| Formula | Space group | Theory | Result |
|---|---|---|---|
| BaAgAu2Zn2 | P-3m1 | r²SCAN | unscreened plasma energy of free electrons 4.76 eV; least unscreened plasma energy over polarisations 2.46 eV; lowest plasmon 7.37 eV; plasmonic quality −ε1/ε2 at 633 nm 0.40; sunlight absorbed by an opaque piece 34 %; daylight through a 10 nm film 28 % |
| rubidium sodium titanium fluoride (RbNaTiF₆) | P312, trigonal | r2SCAN with spin–orbit coupling | valence spin splitting 4 meV; conduction spin splitting 0.00 meV |